Calculated properties

- thallium niobium selenide (Tl3NbSe4) (space group #217): r²SCAN+rVV10 ground-state exciton binding energy including lattice screening 0.0546 eV, ground-state exciton radius with lattice screening 9.6 angstrom, relative decrease in exciton binding energy from phonon screening (lowest exciton, direct or indirect) 48 %, upper phonon energy cutoff capturing nine-tenths of the lattice contribution to screening 13 meV
- B1 BaO: r²SCAN+rVV10 ground-state exciton binding energy including lattice screening 0.0375 eV, ground-state exciton radius with lattice screening 7.9 angstrom, relative decrease in exciton binding energy from phonon screening (lowest exciton, direct or indirect) 87 %, upper phonon energy cutoff capturing nine-tenths of the lattice contribution to screening 51 meV